{"compound": "CrRuB8", "space_group": "P21/c", "method": "DFT-r2SCAN", "magnetic moment [μ_B/atom]": 0.00}
{"compound": "Y6IrAl", "space_group": "Pmc21", "method": "DFT-r2SCAN", "density ρ [g cm⁻³]": 5.47, "decomposition energy ΔEd (compound minus competing phases) [meV/atom]": 51, "cohesive energy of the solid [eV/atom]": 4.81, "density of states at the Fermi energy [per eV per atom]": 0.71}